According to r2SCAN+rVV10, one HF molecule in amorphous SiO_x network with stoichiometry x = 1.75 (represented by Si$_{40}$O$_{70}$) (at the bottleneck of one simulation cell, centered 2.72 Å from the nearest atom of the unperturbed glass, shortest guest–host contact H···O 2.05 Å) (remark: the glass is a bond-switching model) has a length of the diffusive jump over the energy barrier of 0.7 Å, a largest net atomic displacement in the glass network on barrier crossing of 0.2 Å, an E$_m$ of that single hop from its higher-energy site (coarser settings) of 0.02 eV and a barrier height of that single hop above the lower of its two minima, at coarser numerical settings of 0.15 eV.
At the r2SCAN+rVV10 level, one HF molecule in non-crystalline As$_2$Se$_3$ (at the bottleneck of one simulation cell, centered 2.54 Å from the nearest atom of the unperturbed glass, shortest guest–host contact H···Se 2.44 Å) (remark: a learned potential made the glass) shows a length of the diffusive jump over the energy barrier of 3.8 Å, a largest net atomic displacement in the glass network on barrier crossing of 0.4 Å, an E$_m$ of that single hop from its higher-energy site (coarser settings) of 0.17 eV and a barrier height of that single hop above the lower of its two minima, at coarser numerical settings of 0.44 eV.
According to r2SCAN+rVV10, one N2 molecule in non-crystalline CaMgSi$_2$O$_6$ (at one cell's bottleneck, in a ring of 2 Ca, 1 Mg, 4 Si and 7 O atoms, centred 2.17 Å from the nearest atom of the undisturbed glass, closest contact N to O 2.43 Å) (remark: a learned potential made the glass; bonds of the glass change) has a length of the diffusive jump over the energy barrier of 6.9 Å, a largest net atomic displacement in the glass network on barrier crossing of 0.1 Å, an E$_m$ of that single hop from its higher-energy site (coarser settings) of 1.71 eV and a barrier height of that single hop above the lower of its two minima, at coarser numerical settings of 1.78 eV.
According to r2SCAN+rVV10, one He atom in non-crystalline MgAl$_2$O$_4$ (at one cell's bottleneck, in a ring of 3 Al, 1 Mg and 4 O atoms, centred 1.79 Å from the nearest atom of the undisturbed glass, closest contact He to Al 1.87 Å) (remark: a learned potential made the glass) has a length of the diffusive jump over the energy barrier of 5.4 Å, a largest net atomic displacement in the glass network on barrier crossing of 0.2 Å, an E$_m$ of that single hop from its higher-energy site (coarser settings) of 0.71 eV and a barrier height of that single hop above the lower of its two minima, at coarser numerical settings of 1.68 eV.
At the r2SCAN+rVV10 level, one NO molecule in non-crystalline TiSi$_2$O$_6$ (at one cell's bottleneck, in a ring of 3 Ti, 4 Si and 7 O atoms, centred 2.12 Å from the nearest atom of the undisturbed glass, closest contact O to O 2.47 Å) (remark: a learned potential made the glass; the search can miss sites where the gas takes an electron or reacts; the top is approximate, as no saddle converged) shows a length of the diffusive jump over the energy barrier of 5.2 Å, a largest net atomic displacement in the glass network on barrier crossing of 0.4 Å, an E$_m$ of that single hop from its higher-energy site (coarser settings) of 0.64 eV and a barrier height of that single hop above the lower of its two minima, at coarser numerical settings of 0.87 eV.
At the r2SCAN+rVV10 level, one triplet O2 molecule in amorphous GeO2 (at one cell's bottleneck, in a ring of 8 Ge and 8 O atoms, centred 1.44 Å from the nearest atom of the undisturbed glass, closest contact O to O 2.57 Å) (remark: a learned potential made the glass; bonds of the glass change; the search can miss sites where the gas takes an electron or reacts; the barrier is only a lower bound for its path) shows a length of the diffusive jump over the energy barrier of 3.0 Å, a largest net atomic displacement in the glass network on barrier crossing of 1.3 Å, an E$_m$ of that single hop from its higher-energy site (coarser settings) of 0.00 eV and a barrier height of that single hop above the lower of its two minima, at coarser numerical settings of 1.02 eV.
At the r2SCAN+rVV10 level, one triplet O2 molecule in non-crystalline HfO$_2$ (at one cell's bottleneck, in a ring of 4 Hf and 4 O atoms, centred 1.77 Å from the nearest atom of the undisturbed glass, closest contact O to O 2.09 Å) (remark: a learned potential made the glass; the search can miss sites where the gas takes an electron or reacts; for the intact gas, which may also react with the glass; the gas is partly an ion, which semilocal DFT favours; some of the gas's spin passes to the glass; a lower path may be missing) shows a length of the diffusive jump over the energy barrier of 3.3 Å and a largest net atomic displacement in the glass network on barrier crossing of 1.2 Å.
According to r2SCAN+rVV10, one H2O molecule in non-crystalline La$_2$Si$_2$O$_7$ (at one cell's bottleneck, in a ring of 3 La, 1 Si and 4 O atoms, centred 1.66 Å from the nearest atom of the undisturbed glass, closest contact H to O 1.40 Å) (remark: a learned potential made the glass; bonds of the glass change; for the intact gas, which may also react with the glass) has a length of the diffusive jump over the energy barrier of 2.8 Å, a largest net atomic displacement in the glass network on barrier crossing of 1.4 Å, an E$_m$ of that single hop from its higher-energy site (coarser settings) of 0.54 eV and a barrier height of that single hop above the lower of its two minima, at coarser numerical settings of 1.11 eV.